Within PBE+D3(BJ), Bi3SbSeTe5 (space group Cm) ((100) in-plane biaxial strain of +2%) is found to have a unit cell dimension a of 19.70 Å, a b-axis length of 4.398 Å, a lattice constant c of 7.628 Å, a theoretical density of 7.422 g cm⁻³, an average nearest-neighbour interatomic distance of 3.033 Å and a minimum first-shell distance around Se of 2.870 Å. Na3Li3Cl4I2 (space group P2/m) was studied in DFT-PBEsol, where its unit cell dimension a equals 6.931 Å, its b-axis length equals 3.996 Å, its lattice constant c equals 9.692 Å, its theoretical density equals 3.003 g cm⁻³, its average nearest-neighbour interatomic distance equals 2.721 Å and its conventional-cell β equals 90.39 °. InGa2AlSb4 (space group Pmm2) (at 6 GPa) was studied in DFT-r2SCAN, where its unit cell dimension a equals 4.278 Å, its b-axis length equals 4.284 Å, its lattice constant c equals 12.12 Å, its theoretical density equals 5.744 g cm⁻³, its average nearest-neighbour interatomic distance equals 2.605 Å and its minimum first-shell distance around Ga equals 2.583 Å. TbFe2Al (space group P-3m1) was studied in DFT-PBE, where its unit cell dimension a equals 5.301 Å and its lattice constant c equals 16.29 Å. Within PBE+D3(BJ), AuGaH4 (space group Cmmm) is found to have a unit cell dimension a of 5.488 Å, a b-axis length of 6.915 Å, a lattice constant c of 3.434 Å, a theoretical density of 6.899 g cm⁻³ and an average nearest-neighbour interatomic distance of 1.610 Å. Within DFT-PBEsol, TiVO4 (space group P-42_1m) is found to have a unit cell dimension a of 4.559 Å, a lattice constant c of 5.764 Å, a theoretical density of 4.514 g cm⁻³, an average nearest-neighbour interatomic distance of 1.894 Å, a minimum first-shell distance around V of 1.868 Å and a longest V bond length in the first coordination shell of 1.936 Å. SrSnNbTiO6 (space group F-43m) (at 5 gigapascals) was studied in DFT-PBE, where its unit cell dimension a equals 7.937 Å, its theoretical density equals 5.887 g cm⁻³, its average nearest-neighbour interatomic distance equals 2.140 Å, its minimum first-shell distance around Nb equals 1.998 Å, its longest Nb bond length in the first coordination shell equals 1.998 Å and its ΔV/V0 equals -2.713 %. Within DFT-PBEsol, CrWVO6 (space group P-421m) (-1.2% biaxial strain in the (001) plane) is found to have a unit cell dimension a of 4.542 Å, a lattice constant c of 8.832 Å, a theoretical density of 6.977 g cm⁻³, an average nearest-neighbour interatomic distance of 1.921 Å, a minimum first-shell distance around W of 1.923 Å and a longest W bond length in the first coordination shell of 1.951 Å. TaNbWC3 (space group P3m1) ((0001) in-plane biaxial strain of -0.5%) was studied in DFT-r2SCAN, where its unit cell dimension a equals 3.121 Å, its lattice constant c equals 7.724 Å, its theoretical density equals 12.58 g cm⁻³, its average nearest-neighbour interatomic distance equals 2.201 Å, its minimum first-shell distance around Ta equals 2.208 Å and its longest Ta bond length in the first coordination shell equals 2.229 Å. Within PBE+U, CoBiO4 (space group Imma) is found to have a unit cell dimension a of 5.688 Å, a b-axis length of 6.819 Å and a lattice constant c of 8.560 Å. An ultrathin sheet of Hf6S10TeSe was studied in DFT-PBE, where its unit cell dimension a equals 7.385 Å, its b-axis length equals 9.740 Å, its average nearest-neighbour interatomic distance equals 2.572 Å, its height difference Δz between the highest and lowest atoms equals 3.408 Å, its minimum first-shell distance around Te equals 2.903 Å and its longest Te bond length in the first coordination shell equals 2.916 Å. ordered NiGe0.5Si0.5 (space group P2_1/m) ((001) in-plane biaxial strain of -1%) was studied in DFT-PBEsol, where its unit cell dimension a equals 5.186 Å, its b-axis length equals 3.339 Å, its lattice constant c equals 11.39 Å, its theoretical density equals 7.343 g cm⁻³, its average nearest-neighbour interatomic distance equals 2.286 Å and its minimum first-shell distance around Ni equals 2.258 Å.